DFT-r2SCAN run on monoclinic AgZnInTe3 (Cm), (010) face, t_film = 4.5 Å finished: surface formation energy = 0.24 J m-2
DFT-PBEsol run on Zr3GeO8 (I-42m), Ti substituting for Ge, 1 in 4 finished: calculated max. energy gap near E_F = 3.597 eV, calculated energy separation between the highest filled and lowest empty states = 3.597 eV
DFT-PBEsol run on tetragonal Ti4TaN4 (I4/m) finished: DOS within ~0.4 eV of E_F = 0.426 states/eV per atom
DFT-PBEsol run on Ti4C3Ge (P63/mmc), In substituting for Ge, 16.7% In finished: DOS within ~0.4 eV of E_F = 0.274 states/eV per atom
mBEEF run on tetragonal NaBGeO4 (I-4), (100) face, t_film = 9.6 Å finished: conduction band minimum below the vacuum level = 4.28 eV
DFT-r2SCAN run on MnPt5Ni6 (Cmmm), (010) surface, 11.2 Å film (remark: doubtful) finished: E_vac − E_F = 5.14 eV
DFT-r2SCAN run on rhombohedral Co3PtPd (R3m) finished: magnetic moment = 1.27 μ_B/atom
DFT-PBEsol run on L21 TiPd2Al, (110) face, t_film = 10.9 Å finished: E_vac − E_F = 4.34 eV
DFT-r2SCAN run on tetragonal LaNiGe (P4/nmm), (100) face, t_film = 4.2 Å finished: E_vac − E_F = 2.66 eV
DFT-PBEsol run on Tl4ZnHgSn2S8 (P2) finished: heat of formation = -0.38 eV per atom
SevenNet-0 (machine-learned potential) run on cubic Cr12AlGaGe2 (Fm-3) finished: G_H = 49.45 GPa, VRH Young's modulus = 138.0 GPa, frequency of the highest optical mode at Γ in the computed cell = 372.5 1/cm, ΔE_mix vs. Pm-3 Cr6GaGe and Pm-3 Cr6AlGe = -2.149 meV/atom, isotropic Poisson ratio (VRH) = 0.396, longitudinal sound velocity v_l (polycrystalline) = 6.212 km s⁻¹
DFT (LDA) run on hexagonal Mn4AlSnC2 (P-6m2) (remark: not the ground state) finished: calculated bandgap = 0.00 eV